substitutional H on an O site in amorphous tin zinc oxide (Sn/Zn = 1/2), q = -1, H–Zn = 1.75 Å, H–Sn = 2.00 Å, nearest O at 2.39 Å from H
functional: r²SCAN
remark: a learned potential made the glass; this method's wavenumbers just missed their lab check
frequency of the highest harmonic H mode: 1235 cm^-1
net atomic charge of H from Bader analysis: -0.51 e

H_i defect in amorphous In-Ga-Mg oxide, cation ratio In:Ga:Mg = 1:1:1, charge -1, H coordinated by 2 Mg (1.81 Å, 1.83 Å), nearest-neighbour O of H at 2.69 Å
functional: r²SCAN
remark: a learned potential made the glass; this method's wavenumbers just missed their lab check
frequency of the highest harmonic H mode: 1710 cm^-1
net atomic charge of H from Bader analysis: -0.80 e